First-principles data

Ti_Si at the (0001) double Shockley stacking fault (2SSF) of type (6,2) in carborundum (SiC) (#186) (4H phase, Zhdanov symbol read toward the Si-terminated face, defect charge 0, with respect to its quasi-cubic bulk site) was studied in r²SCAN (VASP) (remark: not checked against measurements), where its relative energy of the site in a cubic-stacked layer 0.9 Å from the fault centre towards the anion-terminated face equals 0.089 eV, its site energy at 1.6 Å from the fault center toward the cation face (cubic stacking) equals 0.088 eV, its relative energy of the site in a cubic-stacked layer 3.5 Å from the fault centre towards the anion-terminated face equals 0.099 eV, its site energy at 4.1 Å from the fault center toward the cation face (cubic stacking) equals 0.085 eV and its E_site (hexagonal stacking, 13.5 Å from the fault midplane toward the anion face) equals 0.110 eV.
Within r²SCAN (VASP), C substituting for As at an extrinsic stacking fault (ESF) on (111) in gallium(III) arsenide (GaAs) (#216) (charge q = -1, vs. the same site in the bulk on the polar fault's lower-energy side) (remark: not checked against measurements; uncertain by about 0.005 eV from the potential step across the fault) is found to have a site energy at 1.2 Å from the fault center toward the cation face (cubic stacking) of 0.025 eV, an E_site (hexagonal stacking, 2.0 Å from the fault midplane toward the anion face) of 0.046 eV, a segregation energy in a hexagonally stacked layer 4.5 Å from the fault centre towards the cation face of 0.050 eV, a relative energy of the site in a cubic-stacked layer 5.3 Å from the fault centre towards the anion-terminated face of 0.019 eV and a relative energy of the site in a cubic-stacked layer 8.6 Å from the fault centre towards the anion-terminated face of -0.003 eV.
Within PBEsol on rescaled r²SCAN geometries (VASP), Al solute atom at an Ge lattice site, coherent TB on (111), in germanium (Ge) (#227) (q = 0, incl. its charge carrier as under heavy doping, this site minus the bulk site) (remark: not checked against measurements) is found to have an E_seg (hexagonal stacking, 1.2 Å from the fault midplane) of -0.004 eV and a relative energy of the site with local cubic stacking at a distance of 2.1 Å from the middle of the fault of -0.005 eV.
Si_Sb at the (111) intrinsic stacking fault in aluminium antimonide (AlSb) (#216) (charge q = -1, vs. the same site in the bulk on the polar fault's lower-energy side) was studied in HSE06 on r²SCAN geometries (VASP) (remark: not checked against measurements; uncertain by about 0.005 eV from the potential step across the fault), where its E_site (hexagonal stacking, 0.5 Å from the fault midplane toward the anion face) equals 0.030 eV, its segregation energy in a hexagonally stacked layer 3.1 Å from the fault centre towards the cation face equals 0.024 eV and its relative energy of the site in a cubic-stacked layer 4.0 Å from the fault centre towards the anion-terminated face equals 0.007 eV.
Within HSE06 on r²SCAN geometries (VASP), Si_In at the (111) intrinsic stacking fault in indium(III) antimonide (InSb) (#216) (charge q = +1, vs. the same site in the bulk on the polar fault's lower-energy side) (remark: not checked against measurements; the reference site may not be converged; uncertain by about 0.005 eV from the potential step across the fault) is found to have a segregation energy in a hexagonally stacked layer 0.5 Å from the fault centre towards the cation face of 0.010 eV, an E_site (hexagonal stacking, 3.3 Å from the fault midplane toward the anion face) of 0.030 eV and a site energy at 4.3 Å from the fault center toward the cation face (cubic stacking) of 0.000 eV.
Mo_Al at the (111) intrinsic stacking fault in aluminium (Al) (#225) (ΔE = E(site) − E(bulk site)) was studied in PBEsol on rescaled r²SCAN geometries (VASP) (remark: not checked against measurements; the reference site may not be converged), where its E_seg (hexagonal stacking, 1.2 Å from the fault midplane) equals 0.026 eV, its relative energy of the site with local cubic stacking at a distance of 3.5 Å from the middle of the fault equals 0.103 eV and its relative energy of the site with local cubic stacking at a distance of 5.8 Å from the middle of the fault equals -0.070 eV.
Mg on In's site at the intrinsic stacking fault on (111) in InP (F-43m) (charge -1, relative to its site in the bulk on the polar fault's lower-energy side) was studied in r²SCAN (VASP) (remark: not checked against measurements; uncertain by about 0.005 eV from the potential step across the fault), where its segregation energy in a hexagonally stacked layer 0.4 Å from the fault centre towards the cation face equals 0.012 eV, its E_site (hexagonal stacking, 3.0 Å from the fault midplane toward the anion face) equals -0.002 eV, its site energy at 3.9 Å from the fault center toward the cation face (cubic stacking) equals 0.029 eV and its site energy at 10.7 Å from the fault center toward the cation face (cubic stacking) equals 0.032 eV.
Within PBEsol, the Sn solute atom at the (0001) surface of ruthenium metal (Ru) (#194) ((01-19) vicinal, no reconstruction, terraces averaging 10.5 Å in width separated by alternating A- and B-type steps, for the close-packed A-step with a square microfacet, coverage of one Sn per 8.1 Å of step, with respect to Sn replacing a first-layer Ru atom in the middle of the terrace) (remark: not checked against measurements) is found to have an E_site (solute replacing Ru at the step edge) of -0.39 eV, a site energy for substitution of a top-layer Ru atom at the foot of the step of 0.79 eV, a relative energy of the step-bound adatom configuration (additional Ru atom taken at the bulk energy per atom) of -0.34 eV and a terrace adatom site energy E_site (bulk reference for the extra host Ru atom) of 0.76 eV.